Simulation summary

Crystal & Theory & Remark & Result \\
\hline
In0.25Ga0.75As0.1875P0.8125/GaAsP (P content 50%) interface, coherently strained to (110)-oriented GaAs0.1875P0.8125 & HSE06 + spin-orbit coupling & - & barrier height for electrons going from the first layer to the second layer 0.200 eV; barrier height for holes going from the first layer to the second layer -0.0829 eV; calculated Eg(first layer) 1.73 eV; calculated Eg(second layer) 1.84 eV \\
hexagonal Pt2B (10-10) on a monoclinic ScAl3N4 (010) [wurtzite (11-20)] substrate & r2SCAN+rVV10 with HSE06 band edges & this method failed a lab check: a barrier's change between two metals on one substrate & φBn 2.28 eV; φBp 2.76 eV \\